rhombohedral tantalum(IV) selenide (TaSe$_{2}$) (R-3m, rhombohedral), +3.38% shear strain between [1-100] and [11-20] by r2SCAN+D3(BJ) → wavenumber of the lowest-lying optical phonon at the Brillouin zone centre (negative if imaginary) 149.5 cm^-1